Calculated properties

| Crystal | Symmetry | System | Method | Remark | Result |
|---|---|---|---|---|---|
| Cu | - | (110) slab, roughly 8 Å in thickness, outermost Cu sites occupied by Pd | PBEsol | doubtful | electronic density of states near the Fermi level (within about 0.2 eV) 0.468 states/eV per atom |
| orthorhombic W3V (010) | Cmmm | 11.1 Å thick layer | WC | - | electronic density of states near the Fermi level (within about 0.2 eV) 0.775 states/eV per atom |
| IrMn3 | - | (0001) slab, thickness t ≈ 8 Å | WC | - | electronic density of states near the Fermi level (within about 0.2 eV) 1.197 states/eV per atom |
| CoNiGeSi | Pmm2 | - | WC | - | electronic density of states near the Fermi level (within about 0.2 eV) 0.541 states/eV per atom; Fermi velocity averaged over the Fermi surface 3.051 10⁵ m/s |
| RhCo | - | (001) film, about 8 Å thick ({10-11} on the underlying hexagonal axes), with Ru for the outermost Co | PBEsol | - | electronic density of states near the Fermi level (within about 0.2 eV) 1.534 states/eV per atom; degree of spin polarisation around E_F -0.02 %; maximum atom-resolved spin moment 1.383 Bohr magnetons |
| α-MoSi2 (100) | I4/mmm | 8.0 Å thick layer | PBEsol | - | electronic density of states near the Fermi level (within about 0.2 eV) 0.575 states/eV per atom |
| rock-salt ScN | Fm-3m | (110) surface, 11.1 Å film | vdW-DF2 | - | electronic density of states near the Fermi level (within about 0.2 eV) 0.060 states/eV per atom |
| MnCo | Pm-3m | - | optB86b-vdW | - | electronic density of states near the Fermi level (within about 0.2 eV) 0.929 states/eV per atom; Fermi velocity averaged over the Fermi surface 2.995 10⁵ m/s; degree of spin polarisation around E_F 79.33 %; maximum atom-resolved spin moment 2.716 Bohr magnetons |